First-principles data

When monoclinic silver bismuth sulfide (C2/c) is calculated with HSE06, the calculated band-gap energy is 0.71 eV. In the lab, AgBiS2 (phase not stated) shows an optical gap of 0.9 eV (reflectivity). When tetragonal LaSbS4 (I4_1/a) is calculated with HSE06, the formation enthalpy is -1.01 eV atom⁻¹.